Simulation summary

Within hybrid DFT (HSE06), the La-Ta pair (La_Hf–Ta_Hf) in monoclinic hafnium oxide (space group P21/c) (charge +1, spin 1/2, about C1 symmetry, nucleus: O with 2 Hf at 2.04 to 2.09 Å, 1 O at 2.09 Å and 1 La at 2.35 Å, with the most spin) is found to have a smallest-magnitude principal value of the ¹⁷O hyperfine tensor of 20.3 MHz, a ¹⁷O HFC principal value A_ii (second largest in magnitude) of 21.7 MHz, a ¹⁷O principal hyperfine coupling constant (largest in magnitude) of -215 MHz and a core-polarization contribution to the ¹⁷O isotropic hyperfine coupling constant of 67.7 MHz. The Mg-N pair (Mg_Al–N_O) in sapphire (alumina) (charge +3, spin 1/2, about C1 symmetry, nucleus: O with 1 N at 1.34 Å and 2 Al at 1.90 to 2.10 Å, 1.34 Å from the atom with the most spin) was studied in hybrid DFT (HSE06), where its smallest-magnitude principal value of the ¹⁷O hyperfine tensor equals 12.5 MHz, its ¹⁷O HFC principal value A_ii (second largest in magnitude) equals 15.0 MHz, its ¹⁷O principal hyperfine coupling constant (largest in magnitude) equals -77.5 MHz and its core-polarization contribution to the ¹⁷O isotropic hyperfine coupling constant equals 22.8 MHz. Al on Ga's site next to Fe on Ga's site in beta-Ga2O3 (space group C2/m) (charge +1, spin 2, on the Ga site with 6 O at a mean 2.00 Å and the Ga site with 6 O at a mean 2.00 Å, about C1 symmetry, nucleus: O with 1 Fe at 1.86 Å and 2 Ga at 1.88 to 1.89 Å, 1.86 Å from the atom with the most spin) was studied in hybrid DFT (HSE06) (remark: the ground state is unsure), where its smallest-magnitude principal value of the ¹⁷O hyperfine tensor equals -1.26 MHz, its ¹⁷O HFC principal value A_ii (second largest in magnitude) equals -5.63 MHz, its ¹⁷O principal hyperfine coupling constant (largest in magnitude) equals -12.3 MHz and its core-polarization contribution to the ¹⁷O isotropic hyperfine coupling constant equals 1.40 MHz. W on Hf's site next to interstitial H in HfZrO4 (space group Pc) (polar orthorhombic phase, Hf and Zr in alternate (001) planes, charge +1, spin 1, about C1 symmetry, nucleus: O with 1 W at 2.07 Å, 2 Zr at 2.15 to 2.28 Å and 1 Hf at 2.23 Å, 2.07 Å from the atom with the most spin) was studied in hybrid DFT (HSE06), where its smallest-magnitude principal value of the ¹⁷O hyperfine tensor equals 0.37 MHz, its ¹⁷O HFC principal value A_ii (second largest in magnitude) equals -2.90 MHz, its ¹⁷O principal hyperfine coupling constant (largest in magnitude) equals 5.63 MHz and its core-polarization contribution to the ¹⁷O isotropic hyperfine coupling constant equals 1.90 MHz.